Calculated properties

N(ads) on the Ru (101̄0) facet (N coverage 1.4 atoms/nm², lowest-energy site) was studied in rev-vdW-DF2, where its ν_min(N) (lowest of 3 modes, fixed host) equals 383 cm^-1, its ν_mid(N) (middle of 3 modes, fixed host) equals 438 cm^-1 and its highest of the three vibrational frequencies of N (host atoms fixed) equals 552 cm^-1. Within harmonic transition-state theory on optB88-vdW//rev-vdW-DF2, the surface reaction SiFN(CH₃)₂_ads → N(CH₃)₂_ads + SiF_ads on tetragonal WSi₂(112), Si termination (remark: the same calculation in rev-vdW-DF2 missed its lab check on barriers; the surface itself rearranges) is found to have a log10 of the forward rate coefficient in s⁻¹ at 200 °C of 11.7, a log10 of the forward rate coefficient in s⁻¹ at 300 °C of 12.0, a log10 of the forward rate coefficient in s⁻¹ at 400 °C of 12.2 and a log10 of the site-normalized backward rate constant in s⁻¹ at unit coverages, 300 °C of 10.7.